{"compound": "Ta9MnFe10Sb10", "space_group": "P-4m2", "method": "r2SCAN", "formation energy [eV per atom]": -0.16}
{"compound": "rubidium tin telluride Rb2SnTe4", "space_group": "Pnma", "method": "r2SCAN", "electronic permittivity by r2SCAN": 9.05}